Simulation summary

According to HSE06 with spin–orbit coupling, negative charge carriers (e⁻) in NbAlO4 [P2/c] has a thermoelectric power at 900 K and a carrier density of 1e+18 cm⁻³ of -792 μV/K, a thermoelectric power at 900 K and a carrier density of 1e+19 cm⁻³ of -593 μV/K, a thermoelectric power at 900 K and a carrier density of 1e+20 cm⁻³ of -396 μV/K and a thermoelectric power at 900 K and a carrier density of 1e+21 cm⁻³ of -210 μV/K.
At the r²SCAN with spin–orbit coupling level, mobile holes (h⁺) in Ca3SrS4 [Cmmm] shows a thermoelectric power at 900 K and a carrier density of 1e+18 cm⁻³ of 716 μV/K, a thermoelectric power at 900 K and a carrier density of 1e+19 cm⁻³ of 518 μV/K, a thermoelectric power at 900 K and a carrier density of 1e+20 cm⁻³ of 323 μV/K and a thermoelectric power at 900 K and a carrier density of 1e+21 cm⁻³ of 150 μV/K.
At the r²SCAN with spin–orbit coupling level, mobile holes (h⁺) in MgEr2Ge2 [P4/mbm] (remark: The undoped crystal's own electrons and holes change the coefficient by 10 μV/K or more up to 10²¹ per cm³ at 300 K, up to 10²¹ at 600 K and up to 10²¹ at 900 K, and the second set's often at heavier doping and lower temperature too. Those values hang on the overlap, and on giving electrons and holes the same relaxation time. r2SCAN can close a real gap. In the DFT code and without spin-orbit coupling, HSE06 gives these bands no gap) shows a thermoelectric power at 900 K and a carrier density of 1e+18 cm⁻³ of 6 μV/K, a thermoelectric power at 900 K and a carrier density of 1e+19 cm⁻³ of 6 μV/K, a thermoelectric power at 900 K and a carrier density of 1e+20 cm⁻³ of 6 μV/K and a thermoelectric power at 900 K and a carrier density of 1e+21 cm⁻³ of 6 μV/K.
According to HSE06 with spin–orbit coupling, mobile holes (h⁺) in cubic double perovskite MgSr2TeO6 has a thermoelectric power at 900 K and a carrier density of 1e+18 cm⁻³ of 835 μV/K, a thermoelectric power at 900 K and a carrier density of 1e+19 cm⁻³ of 637 μV/K, a thermoelectric power at 900 K and a carrier density of 1e+20 cm⁻³ of 438 μV/K and a thermoelectric power at 900 K and a carrier density of 1e+21 cm⁻³ of 241 μV/K.
At the r²SCAN with spin–orbit coupling level, electrons in BiS2 [C2/m] (remark: The undoped crystal's own electrons and holes change the coefficient by 10 μV/K or more up to 10¹⁸ per cm³ at 900 K, and the second set's often at heavier doping and lower temperature too. Those values hang on the gap, and on giving electrons and holes the same relaxation time. r2SCAN usually makes a gap too narrow. HSE06 gives these bands a gap of 1.23 eV) shows a thermoelectric power at 900 K and a carrier density of 1e+18 cm⁻³ of -369 μV/K, a thermoelectric power at 900 K and a carrier density of 1e+19 cm⁻³ of -451 μV/K, a thermoelectric power at 900 K and a carrier density of 1e+20 cm⁻³ of -270 μV/K and a thermoelectric power at 900 K and a carrier density of 1e+21 cm⁻³ of -113 μV/K.
At the r²SCAN with spin–orbit coupling level, mobile holes (h⁺) in Mg2BaP2 [P-3m1] shows a thermoelectric power at 900 K and a carrier density of 1e+18 cm⁻³ of 741 μV/K, a thermoelectric power at 900 K and a carrier density of 1e+19 cm⁻³ of 545 μV/K, a thermoelectric power at 900 K and a carrier density of 1e+20 cm⁻³ of 349 μV/K and a thermoelectric power at 900 K and a carrier density of 1e+21 cm⁻³ of 172 μV/K.
At the r²SCAN with spin–orbit coupling level, negative charge carriers (e⁻) in Bi4CaO9 [P2/c] shows a thermoelectric power at 900 K and a carrier density of 1e+18 cm⁻³ of -697 μV/K, a thermoelectric power at 900 K and a carrier density of 1e+19 cm⁻³ of -505 μV/K, a thermoelectric power at 900 K and a carrier density of 1e+20 cm⁻³ of -311 μV/K and a thermoelectric power at 900 K and a carrier density of 1e+21 cm⁻³ of -138 μV/K.
According to r²SCAN with spin–orbit coupling, negative charge carriers (e⁻) in monoclinic double perovskite NbInSr2O6 has a thermoelectric power at 900 K and a carrier density of 1e+18 cm⁻³ of -844 μV/K, a thermoelectric power at 900 K and a carrier density of 1e+19 cm⁻³ of -646 μV/K, a thermoelectric power at 900 K and a carrier density of 1e+20 cm⁻³ of -448 μV/K and a thermoelectric power at 900 K and a carrier density of 1e+21 cm⁻³ of -256 μV/K.
According to r²SCAN with spin–orbit coupling, mobile holes (h⁺) in wurtzite BeS [P63mc] has a thermoelectric power at 900 K and a carrier density of 1e+18 cm⁻³ of 703 μV/K, a thermoelectric power at 900 K and a carrier density of 1e+19 cm⁻³ of 505 μV/K, a thermoelectric power at 900 K and a carrier density of 1e+20 cm⁻³ of 311 μV/K and a thermoelectric power at 900 K and a carrier density of 1e+21 cm⁻³ of 142 μV/K.
According to r²SCAN with spin–orbit coupling, electrons in ZnPtF6 [R-3] has a thermoelectric power at 900 K and a carrier density of 1e+18 cm⁻³ of -832 μV/K, a thermoelectric power at 900 K and a carrier density of 1e+19 cm⁻³ of -634 μV/K, a thermoelectric power at 900 K and a carrier density of 1e+20 cm⁻³ of -435 μV/K and a thermoelectric power at 900 K and a carrier density of 1e+21 cm⁻³ of -238 μV/K.
At the r²SCAN with spin–orbit coupling level, negative charge carriers (e⁻) in Mg2Ba3Sb4 [C2/m] (remark: The undoped crystal's own electrons and holes change the coefficient by 10 μV/K or more up to 10²⁰ per cm³ at 300 K, up to 10²⁰ at 600 K and up to 10²⁰ at 900 K, and the second set's often at heavier doping and lower temperature too. Those values hang on the overlap, and on giving electrons and holes the same relaxation time. r2SCAN can close a real gap. HSE06 gives these bands no gap) shows a thermoelectric power at 900 K and a carrier density of 1e+18 cm⁻³ of -28 μV/K, a thermoelectric power at 900 K and a carrier density of 1e+19 cm⁻³ of -30 μV/K, a thermoelectric power at 900 K and a carrier density of 1e+20 cm⁻³ of -48 μV/K and a thermoelectric power at 900 K and a carrier density of 1e+21 cm⁻³ of -33 μV/K.
According to r²SCAN with spin–orbit coupling, holes in Zn4P6N12S [I-43m] has a thermoelectric power at 900 K and a carrier density of 1e+18 cm⁻³ of 840 μV/K, a thermoelectric power at 900 K and a carrier density of 1e+19 cm⁻³ of 642 μV/K, a thermoelectric power at 900 K and a carrier density of 1e+20 cm⁻³ of 443 μV/K and a thermoelectric power at 900 K and a carrier density of 1e+21 cm⁻³ of 245 μV/K.